First-principles data

ScIrCoIn (F-43m, no. 216) was studied in optB86b-vdW, where its min. optical phonon freq. at Γ (imag. as negative) equals 156.8 cm⁻¹.
Within DFT-PBEsol, KNaTiF6 (P312, no. 149) ((10-10)-plane biaxial strain: +3%) is found to have a min. optical phonon freq. at Γ (imag. as negative) of 65.85 cm⁻¹, a ⟨ε_∞⟩ of 1.992 and an isotropically averaged refractive index n(λ → ∞) of 1.411.
Ca2Ga2S5 (P-3m1, no. 164) was studied in BEEF-vdW, where its min. optical phonon freq. at Γ (imag. as negative) equals 35.05 cm⁻¹.
Rb2MgSiS4 (I-42m, no. 121) was studied in MACE-MPA-0 (machine-learned potential), where its min. optical phonon freq. at Γ (imag. as negative) equals 24.24 cm⁻¹.
Within rVV10, GeC2N2S2 (P-1, no. 2) is found to have a min. optical phonon freq. at Γ (imag. as negative) of 45.88 cm⁻¹.
Within DFT-r2SCAN, CsRbLi2I4 (Imm2, no. 44) ((100)-plane biaxial strain: -2%) is found to have a min. optical phonon freq. at Γ (imag. as negative) of 15.65 cm⁻¹, a ⟨ε_∞⟩ of 2.965 and an isotropically averaged refractive index n(λ → ∞) of 1.722.
Within DFT-PBEsol, WGe2 (I4/mmm, no. 139) is found to have a min. optical phonon freq. at Γ (imag. as negative) of 171.4 cm⁻¹.
Within SevenNet-l3i5 (machine-learned potential), Mg5S4Se (R3m, no. 160) is found to have a min. optical phonon freq. at Γ (imag. as negative) of 42.10 cm⁻¹.